the reaction NH* → H* + N* on Ni/Si-terminated NiSi(111)
functional: harmonic transition-state theory on r²SCAN+rVV10//rev-vdW-DF2
remark: the same calculation in rev-vdW-DF2 missed its lab check on barriers
log10(k1/s⁻¹), forward step, T = 200 °C: -2.2
log10(k1/s⁻¹), forward step, T = 300 °C: 0.5
log10(k1/s⁻¹), forward step, T = 400 °C: 2.4
lg(k_rev/s⁻¹) at 300 °C, site-normalised, unit coverages: 1.1